First-principles data

With PBEsol, we obtain for a two-dimensional crystal of moly disulfide (+3% uniaxial strain along a shortest lattice vector, other dimensions held) a lowest optical phonon at the zone centre (negative if imaginary) of 278.9 cm⁻¹.